DFT results

According to HSE06 ΔSCF on r2SCAN+rVV10 geometries, a surface O atom (bonded to 3 Hf; 3.3 Å below the adsorbate-free surface's top heavy atom; one of 2 alike) beside intact adsorbed SiMe3(OMe) on fluorinated (-111) face of monoclinic-phase HfO2 carrying 18.3 fluorine atoms per square nanometer (coverage 0.76 per nm²) (remark: its lab check passed, but had no case like this; the surface is metastable, as it has a lower form; a bond of the surface opens) has an O 1s binding energy (referenced to the vacuum level of the adsorbate-free surface, calibrated to one measured line) of 537.52 eV and a ΔBE(O 1s) vs. the substrate peak of -0.42 eV.